| Compound | Case | Theory | Remark | Result |
|---|---|---|---|---|
| amorphous In-Ga-Zn oxide (In:Ga:Zn = 3:1:2) | In atom (bonded to 5 O; 2.77 Å from the defect) at interstitial H (charge +1; as a hydroxyl; nearest metals Zn at 2.5 Å, In at 2.5 Å, Zn at 2.7 Å, In at 2.8 Å and Ga at 3.5 Å) | LAK on r2SCAN geometries | such values missed their lab check, which had only other elements; a learned potential made the glass; includes a lasting rearrangement of the glass | C_Q (e²qQ/h) of ¹¹⁵In -387 MHz |
| slab model of the orthorhombic Pca21 HfO$_2$ (001) surface (free-standing, 6 cation layers) | polar axis [001], adsorbates: F⁻ (positive face) and H⁺ (negative face), 1 each per 26 Å² | HSE06 on r2SCAN+rVV10 geometries | this method missed its lab check; sensitive to the arrangement of H; the k-mesh can miss a band edge | ionization energy (IE) from the bulk VBM at the face with positive polarization charge 7.52 eV; ionization energy from the bulk VBM at the negative polar surface 7.54 eV |